## orthorhombic KCO$_{2}$H(100) surface in No. 63, 11.7 Å thick film
HSE06 results
electron affinity χ: 1.65 eV

## rhombohedral Au$_{3}$RbSi(11-20) surface in No. 160, 10.2 Å thick film
r2SCAN results
electron affinity χ: 3.68 eV

## Sn4PtS8Se2 in Cm, sheet, 1 layer
r2SCAN+D3(BJ) results
electron affinity χ: 4.88 eV

## tetragonal AsGaIn$_{2}$Sb$_{2}$(100) surface in No. 119, 6.6 Å thick film
mBEEF results
electron affinity χ: 4.57 eV